DFT results

| crystal | space group | case | theory | remark | result |
|---|---|---|---|---|---|
| Bi$_3$CuO$_6$ | No. 10 | neutral copper vacancy, 40-atom supercell | HSE06 | - | calculated widest band gap in the vicinity of the Fermi level 1.026 eV; calculated energy gap between occupied and unoccupied states 0.000 eV |
| Mg$_5$SSe$_4$ | No. 71 | arsenic atom occupying a sulfur lattice site, substitution level 1/7 | GGA-PBEsol | - | cell spin magnetic moment 1 μ_B; maximum spin magnetic moment on a single atom 0.349 μ_B |
| CsCl-type CaPd | No. 221 | neutral calcium vacancy, 32-atom supercell | SG4 | - | average DOS within approximately ±0.4 eV of the Fermi level 0.413 states/eV per atom |
| Ag$_2$Ge$_2$LaSr (11$\bar{2}$0) surface | No. 164 | 4.5 Å thick film | GGA-PBEsol | - | E$_{vac}$ − E$_F$ 3.3 eV |
| Ge$_4$N$_8$SiZr | No. 160 | - | HSE06 | - | calculated widest band gap in the vicinity of the Fermi level 2.719 eV; calculated energy gap between occupied and unoccupied states 2.719 eV |
| Pd2Au3CuSn6 | P-3m1 | (10-10) surface, 3.6 Å film | GGA-PBEsol | - | average DOS within approximately ±0.2 eV of the Fermi level 0.624 states/eV per atom |
| O$_4$RuTa (110) surface | No. 109 | 7.2 Å thick film | r²SCAN | - | E$_{vac}$ − E$_F$ 6.2 eV |
| indium(II) telluride-I | - | palladium atom occupying an indium lattice site (4-fold site), substitution level 1/16 | r²SCAN | - | lattice parameter along the a axis 8.410 Å; lattice parameter c 7.258 Å; average distance from the impurity site to the 4 nearest atoms 2.701 Å; per-atom volume change ΔV/V$_0$ -3.433 % |
| GeSe$_8$Si$_2$Sn | No. 5 | neutral selenium vacancy (site 3 of 4), 48-site supercell, all Δμ = 0 relative to the elemental phases | optB88-vdW | doubtful: it includes the strain energy of another functional's geometry | E$_f$ 1.5 eV |
| Al$_3$As$_5$B$_2$ (100) surface | No. 44 | 7.4 Å thick film | GAM | - | surface energy per unit area 0.6 J m⁻² |
| Mo$_4$Ti (0001) surface | No. 166 | 13.6 Å thick film | PET-OMAD-S (machine-learned potential) | - | surface energy per unit area 3.0 J m⁻² |
| LaNiSb (11$\bar{2}$0) surface | No. 194 | 6.5 Å thick film | WC | doubtful: it includes the strain energy of another functional's geometry | surface energy per unit area 1.4 J m⁻² |
| L12 CrPt$_3$ | - | hafnium atom occupying a chromium lattice site, substitution level 1/8 | PET-OMat-S (machine-learned potential) | - | energy of substitution -3.1 eV |
| GeSi$_4$Sn | No. 6 | gallium atom occupying a silicon lattice site (site 4 of 8), substitution level 1/16 | GGA-PBEsol | - | calculated energy gap between occupied and unoccupied states 0.000 eV |
| NaLaTiO4 | P4/nmm | (100) surface, 7.5 Å film | HSE06 | - | valence band maximum below the vacuum level 5.9 eV |
| Nb6VPd | I4/mmm | (100) surface, 6.9 Å film | HSE06 | - | average DOS within approximately ±0.2 eV of the Fermi level 0.868 states/eV per atom |
| AgCu$_3$HfIn$_4$Mg$_4$Zr$_3$ | No. 160 | - | r²SCAN | - | enthalpy of formation -0.1 eV per atom |
| HfSc$_{14}$Ti | No. 38 | neutral scandium vacancy (site 1 of 7), 32-site supercell, all Δμ = 0 relative to the elemental phases | HSE06 | doubtful: it includes the strain energy of another functional's geometry | E$_f$ 1.8 eV |
| Ir$_2$Pt | No. 164 | - | r²SCAN | - | average DOS within approximately ±0.2 eV of the Fermi level 1.119 states/eV per atom; avg. Fermi velocity v$_F$ 5.013 10⁵ m/s |
| rock-salt columbium carbide | - | - | HSE12s | - | average DOS within approximately ±0.4 eV of the Fermi level 0.315 states/eV per atom |
| chromic arsenate | No. 62 | magnesium atom occupying a chromium lattice site, substitution level 1/8 | r²SCAN+rVV10 | - | calculated widest band gap in the vicinity of the Fermi level 1.901 eV; calculated energy gap between occupied and unoccupied states 0.000 eV |
| Ge$_3$LaNi | No. 107 | antimony atom occupying a germanium lattice site (5-fold site), substitution level 1/15 | optB86b-vdW | - | average DOS within approximately ±0.4 eV of the Fermi level 0.314 states/eV per atom |
| Al$_3$GaSb$_4$ | No. 6 | - | r²SCAN | - | calculated widest band gap in the vicinity of the Fermi level 0.891 eV; calculated energy gap between occupied and unoccupied states 0.891 eV |
| orthorhombic beryllium silicon nitride | No. 33 | sulfur atom occupying a nitrogen lattice site (site 2 of 2), substitution level 1/32 | HSE06 | - | energy of substitution 5.5 eV |
| H$_2$LiN | - | 2D slab | MS2 | - | EA 1.2 eV |
| CdMgS$_2$ | No. 8 | - | LDA | - | hole effective mass (harmonic mean over directions) 0.500 mₑ |
| InY$_2$Zn | - | (110) thin film, film thickness ~10 Å | r²SCAN | - | average DOS within approximately ±0.2 eV of the Fermi level 0.874 states/eV per atom |
| CuTiZr | - | (110) thin film, t ≈ 9 Å, outermost Cu atoms replaced with Ag | HSE06 | - | total magnetic moment per atom 0.4 μ_B/atom |
| Ba$_2$SrZn | No. 123 | - | LDA | - | average DOS within approximately ±0.4 eV of the Fermi level 0.949 states/eV per atom |
| Y$_5$Zn | No. 123 | - | GGA-PBEsol | - | average DOS within approximately ±0.2 eV of the Fermi level 1.300 states/eV per atom; VRH shear modulus G 28.09 GPa; polycrystalline Young's modulus (Hill) 70.13 GPa; elastic stiffness constant C$_{11}$ 82.93 GPa; elastic stiffness constant C$_{12}$ 25.14 GPa; elastic stiffness constant C$_{13}$ 33.35 GPa |
| UO2F2 | R-3m | sheet, 4 layers | HISS+SOC | - | calculated direct gap E$_g$,dir 5.950 eV |
| Co$_2$La$_3$Sn$_7$ | No. 10 | platinum atom occupying a cobalt lattice site, substitution level 1/4 | optPBE-vdW | - | average DOS within approximately ±0.4 eV of the Fermi level 0.642 states/eV per atom |